## 2H-YCuO2 [P63/mmc], Ir substituting for Cu, 12.5% Ir
DFT (r2SCAN) results
remark: doubtful: differences from other cells or methods may come from unequal k-meshes, smearings or other settings
largest spin moment on one atom: 1.126 μB

## TlMnAlF6 [P312]
DFT (r2SCAN) results
largest spin moment on one atom: 4.435 μB